Compound & Symmetry & Method & Mean interatomic distance between zirconium and its 11 nearest neighbouring atoms [angstrom] \\
\hline
HfSi$_3$Zr$_5$ & Amm2 & DFT (r2SCAN) & 3.057 \\